Calculated properties

DFT-r2SCAN run on NaLaNiCuAs2 (P3m1), 1 + 1 superlattice finished: E_f = -0.8 eV per atom
WC run on BaAuSi (P-6m2) finished: E_f = -0.6 eV per atom
DFT-r2SCAN run on MoPt2Co (Cmcm) finished: DOS near EF (about ±0.4 eV) = 0.905 states/eV per atom, spin polarisation near the Fermi level = -10.36 %, highest spin moment of any atom = 1.723 μ_B
DFT-HSE06 run on TaMoVCrC2 (Pm), 2 + 2 superlattice finished: calculated E_gap = 0.0 eV
optB88-vdW run on AlB2-type HfB2 (P6/mmm) finished: DOS near EF (about ±0.4 eV) = 0.099 states/eV per atom, modulus of rigidity (Hill average) = 236.7 GPa, Young's modulus (Voigt–Reuss–Hill average) = 541.0 GPa, elastic tensor component C11 = 588.6 GPa, elastic tensor component C12 = 69.83 GPa, elastic tensor component C13 = 129.2 GPa; vs measured: shear modulus = 223 GPa (ceramic), Young's modulus = 500 GPa (298 K)
DFT-r2SCAN run on Cu6InSn (P4/nmm), 2 + 2 superlattice finished: DOS near EF (about ±0.4 eV) = 0.249 states/eV per atom
BLYP run on Ti2Ru3Bi2 (R3m) finished: electron band mass = 0.75 m_0
DFT-r2SCAN run on V2Ni3Pd3 (Pmmn), 2 + 2 superlattice finished: DOS near EF (about ±0.4 eV) = 0.806 states/eV per atom
DFT-PBEsol run on RhSn2 (Cmce) finished: DOS near EF (about ±0.4 eV) = 0.367 states/eV per atom
RPA@r²SCAN run on MoSi2-type Au2Al finished: E_f = -0.3 eV per atom; vs measured: Au2Al (γ): formation enthalpy = -104.7 kJ/mol, or -0.3617 eV/atom
PET-OMat-S (machine-learned potential) run on MgMnSe2 (P4/nmm), 2 + 2 superlattice (remark: not the ground state) finished: E_f = -0.8 eV per atom
DFT-HSE06 run on K2BrCl (P4/mmm), 1 + 1 superlattice finished: calculated E_gap = 5.9 eV